Computed values

compound & symmetry & case & theory & VBM depth below vacuum [eV] \\
\hline
CsClF & I4/mmm & (110) slab, film 6.0 angstroms in thickness & r²SCAN & 6.2 \\